Relaxed structures from a DFT study of the aqueous equilibrium [Sn(C3H2O4)(H2O)2] ⇌ [Sn(C3H2O4)(OH)]⁻ + H2O + H⁺; ligand, in any protonation state: malonate

They can include metastable forms and fragments. Learned potentials proposed many of the starting structures.

A dissolved species (3 C, 3 H, 5 O and 1 Sn atoms, charge -1, singlet), relaxed in B3LYP-D4 in a continuum of water:
12
pbc="F F F"
Sn -1.199 -1.691 -1.054
O -0.38 0.248 -1.701
C 0.17 1.181 -0.992
O 0.511 2.268 -1.478
C 0.437 0.906 0.486
C -0.745 0.393 1.306
O -1.397 -0.636 0.868
O -1.028 0.949 2.376
H 1.213 0.121 0.525
H 0.838 1.81 0.956
O 0.714 -2.318 -0.5
H 0.866 -3.231 -0.791

A dissolved species (3 C, 5 H, 6 O and 1 Sn atoms, charge -1, singlet), relaxed in B3LYP-D4 in a continuum of water:
15
pbc="F F F"
Sn 1.615 1.844 1.005
O -0.395 0.998 0.766
C -0.587 -0.22 1.172
O 0.093 -0.762 2.056
C -1.66 -0.982 0.428
C -1.158 -1.551 -0.917
O 0.031 -1.306 -1.289
O -1.975 -2.241 -1.57
H -2.023 -1.823 1.035
H -2.513 -0.322 0.207
O 2.039 0.199 -0.595
O 0.987 3.089 -0.533
H 1.235 -0.38 -0.817
H 1.56 3.868 -0.609
H 2.75 -0.411 -0.34

A dissolved species (3 C, 5 H, 6 O and 1 Sn atoms, charge -1, singlet), relaxed in B3LYP-D4 in a continuum of water:
15
pbc="F F F"
Sn 1.05 1.649 1.618
O 0.588 1.53 -0.576
C -0.273 0.952 -1.339
O -0.617 1.411 -2.439
C -0.863 -0.39 -0.878
C 0.083 -1.529 -1.236
O 1.057 -1.798 -0.402
O -0.044 -2.159 -2.283
H -1.033 -0.368 0.205
H -1.81 -0.558 -1.402
O -0.972 1.437 2.11
O 1.16 -0.489 1.706
H -1.375 2.303 2.282
H 1.977 -0.777 2.144
H 1.073 -1.214 0.49

A dissolved species (3 C, 3 H, 5 O and 1 Sn atoms, charge -1, singlet), relaxed in B3LYP-D4 in a continuum of water:
12
pbc="F F F"
Sn 0.722 1.5 -1.529
O 1.112 -0.6 -0.928
C 0.304 -1.389 -0.3
O 0.608 -2.551 0.003
C -1.086 -0.858 0.051
C -1.101 0.453 0.838
O -1.736 0.52 1.899
O -0.457 1.46 0.348
H -1.608 -0.665 -0.904
H -1.642 -1.622 0.602
O 2.395 2.108 -0.464
H 2.489 1.644 0.384

A dissolved species with 12 outer waters (3 C, 27 H, 17 O and 1 Sn atoms, charge -1, singlet), relaxed in B3LYP-D4 in a continuum of water:
48
pbc="F F F"
Sn -1.064 0.352 -1.207
O -0.004 2.31 -1.286
C 0.565 2.99 -0.344
O 1.024 4.126 -0.533
C 0.746 2.354 1.027
C -0.394 1.574 1.664
O -1.21 0.903 0.929
O -0.482 1.572 2.906
H 1.57 1.626 0.918
H 1.088 3.119 1.732
O 0.698 -0.634 -0.655
H 1.158 -1.009 -1.443
O 1.773 -1.825 -2.952
H 1.314 -2.673 -2.758
H 1.177 -1.317 -3.548
O -0.241 -2.984 0.296
H 0.119 -2.107 -0.011
H -0.025 -3.014 1.256
O 0.593 -4.208 -2.036
H 0.285 -3.893 -1.154
H -0.209 -4.508 -2.489
O 0.157 -0.203 -4.546
H 0.227 0.762 -4.351
H -0.784 -0.409 -4.44
O 0.387 -2.624 2.968
H -0.293 -2.021 3.375
H 0.614 -3.276 3.647
O 2.172 -0.84 1.654
H 1.63 -1.473 2.167
H 1.667 -0.72 0.814
O -2.93 -2.708 -0.007
H -1.947 -2.826 0.078
H -3.057 -2.324 -0.887
O 1.191 2.98 4.597
H 0.834 2.797 5.479
H 0.602 2.483 3.983
O -1.449 -0.872 3.911
H -1.089 0.006 3.653
H -2.206 -0.977 3.29
O 0.355 2.523 -3.996
H 0.201 2.553 -3.021
H -0.432 2.932 -4.386
O 1.872 4.856 -3.098
H 1.487 4.137 -3.634
H 1.554 4.642 -2.192
O -3.332 -0.694 1.862
H -3.243 -1.426 1.207
H -2.671 -0.035 1.56

A dissolved species with 12 outer waters (3 C, 29 H, 18 O and 1 Sn atoms, charge -1, singlet), relaxed in B3LYP-D4 in a continuum of water:
51
pbc="F F F"
Sn -0.75 0.243 -1.043
O 0.646 2.024 -0.543
C 1.023 2.477 0.596
O 1.779 3.461 0.709
C 0.561 1.753 1.858
C -0.915 1.398 1.954
O -1.505 0.86 0.955
O -1.515 1.601 3.033
H 1.11 0.796 1.881
H 0.856 2.328 2.741
O 0.721 -0.965 -0.173
H 0.738 -1.821 -0.656
O -2.305 -1.779 -0.171
H -3.209 -1.43 0.023
H -2.374 -2.407 -0.925
O 3.203 -0.179 0.189
H 2.249 -0.486 0.083
H 3.647 -0.891 0.673
O -0.397 2.881 5.2
H -0.783 2.415 4.421
H -0.984 2.655 5.936
O 3.823 0.031 -2.474
H 3.253 -0.64 -2.908
H 3.665 -0.089 -1.505
O 0.602 0.554 -4.536
H 1.072 1.201 -3.945
H -0.316 0.552 -4.225
O -3.397 -0.484 3.231
H -2.837 0.325 3.2
H -2.758 -1.21 3.041
O -2.087 -3.451 -2.363
H -2.372 -3.038 -3.194
H -2.494 -4.332 -2.369
O -4.6 -0.611 0.76
H -4.243 -0.533 1.683
H -5.395 -1.158 0.842
O 0.71 -3.255 -1.852
H 1.108 -2.739 -2.59
H -0.237 -3.351 -2.082
O -1.541 -2.395 2.386
H -1.744 -3.32 2.589
H -1.759 -2.285 1.428
O 2.092 2.158 -2.901
H 1.608 2.223 -2.047
H 2.775 1.462 -2.74
O 1.964 -1.673 -3.764
H 1.413 -0.915 -4.096
H 2.281 -2.129 -4.558
O 2.384 4.653 3.11
H 3.061 5.307 2.884
H 2.171 4.208 2.254
